PET-MAD-S 1.6 (machine-learned potential) predicts that HfTiN$_{2}$ (space group Pmmn) (at 1.5 GPa) has a V/N of 10.4 Å³ per atom.
HSE06@PBE predicts that PbAl2HfO6 (space group R32) (on the lattice of BaAl2HfO6) has a calculated electronic band gap of 3.76 eV.
r2SCAN+rVV10 gives Mg3Al (space group Pm-3m) a N(E) within ~0.2 eV of E$_{F}$ of 0.373 states/eV per atom, a mean Fermi velocity ⟨v$_{F}$⟩ of 10.49 10⁵ m/s, a G$_{H}$ of 27.67 GPa, an isotropic Young's modulus in the Voigt–Reuss–Hill (VRH) scheme of 69.74 GPa, a single-crystal elastic constant C11 of 77.84 GPa and a single-crystal elastic constant C12 of 33.85 GPa.
DFT-LDA predicts that Ti3NiO6 (space group R3) (remark: doubtful: the gap is so narrow that the bands may be crossed or inverted) has a calculated electronic band gap of 0.10 eV.
DFT-LDA gives La$_{2}$LuAlO$_{6}$ (space group R$\bar{3}$) a lowest zone-center optical phonon frequency (negative if imaginary) of 49.56 cm⁻¹, a mean high-frequency relative permittivity of 4.839, a directionally averaged long-wavelength refractive index of 2.200 and a signed birefringence (n$_{ε}$ − n$_{ω}$) of -0.099.
WC gives W$_{2}$AlC (space group P6$_{3}$/mmc) (remark: doubtful: it includes the strain energy of another functional's geometry) a heat of formation of -0.03 eV/atom.
r2SCAN meta-GGA gives ZrNb$_{5}$CN$_{5}$ (space group P3m1) (uniaxially strained by +2% along [11$\bar{2}$0]) an average Poisson strain of -0.471 %.
PBE+D3(BJ) predicts that WMoO$_{2}$S$_{2}$ (space group P$\bar{6}$m2) has a V/N of 14.3 Å³ per atom.
PBE+D3(BJ) gives β-Na$_{3}$SbS$_{4}$ a calculated minimum direct band gap of 1.595 eV.
As measured, unstrained BN (phase not stated) has a static permittivity of 4.2 (ceramic, 298 K, at 1 MHz). DFT (PBEsol) predicts that w-BN (uniaxially strained by +0.5% along [0001]) has a static dielectric constant of 6.8.
DFT (PBE) predicts that spinel CdRh$_{2}$O$_{4}$ has an electron effective mass of 0.53 m0.
RPBE gives Zn2SeTe (space group P3m1) a Θ$_{D}$ (elastic) of 231.0 K.
DFT (PBEsol) gives PbCdSSe (space group R3m) a density of 7.480 g/cm3, a mean nearest-neighbor separation of 2.816 Å, a unit-cell edge length a of 4.077 Å, a c lattice constant of 19.93 Å and a ⟨d$_{NN}$⟩ (Cd site, 6-fold coordination) of 2.785 Å.
DFT (PBE) predicts that CdZn$_{2}$O$_{3}$ (space group P6$_{3}$mc) has a density of 5.819 g/cm3, a mean nearest-neighbor separation of 2.026 Å, a unit-cell edge length a of 3.383 Å, a c lattice constant of 16.76 Å and a ⟨d$_{NN}$⟩ (Cd site, 4-fold coordination) of 2.194 Å.
When HfCl3 (phase not stated) is measured, the formation enthalpy is -195 kcal/mol, or -2.11 eV/atom (298 K). rev-vdW-DF2 gives HfCl$_{3}$ (space group P$\bar{3}$1m) a heat of formation of -1.81 eV/atom.
PET-OMAD-S+D3(BJ) (machine-learned potential) gives Si2GeN4 (space group P21/m) (+1% uniaxial strain along [010]) a lowest zone-center optical phonon frequency (negative if imaginary) of 130.1 cm⁻¹.